Compound & Space group & Case & Method & Remark & Formation energy [eV] \\
\hline
tetragonal ZrTaC$_{2}$ & P4/mmm, no. 123 & V$_{C}^{0}$ defect (next to 2 Ta and 4 Zr), 32-atom supercell at -1.6% equibiaxial strain parallel to (001), pure elements as reservoirs & SevenNet-0 (machine-learned potential) & - & 0.88 \\
LaIn3 & Pm-3m & neutral La vacancy, 32-atom cell, La-rich & DFT-PBE & - & 2.95 \\
monoclinic TaNbN & Cm, no. 8 & V$_{N}^{0}$ defect (site 2 of 2), 27 atoms per supercell, pure elements as reference & DFT-PBE & - & 3.51 \\
monoclinic ordered GaP$_{0.2}$As$_{0.8}$ & Cm, no. 8 & P$_{As}^{0}$ defect (site 4 of 4), 30 atoms per supercell, pure elements as reference & DFT-r2SCAN & doubtful: it includes the strain energy of another functional's geometry & -0.11 \\
NaCl-type tin antimonide & - & Sb$_{Sn}^{0}$ defect, 32-atom host supercell, Sb-rich regime & DFT (LDA) & doubtful: it includes the strain energy of another functional's geometry & 0.05 \\
β-trisilicon tetranitride & P6$_{3}$/m, no. 176 & H$_{i}^{0}$ defect, 28-atom host supercell, Si-rich regime & DFT-PBEsol & - & 3.56 \\
trigonal PbCdSnTe$_{3}$ & P3m1, no. 156 & V$_{Te}^{0}$ defect (next to 3 Pb and 3 Sn), 24 atoms per supercell, pure elements as reference & rev-vdW-DF2 & doubtful: it includes the strain energy of another functional's geometry & 1.95 \\
Zn2HfSnO6 & R3 & neutral Zn vacancy (site 2 of 2), 40-atom cell, from the pure elements & PET-OMat-S+D3(BJ) (machine-learned potential) & - & 5.31 \\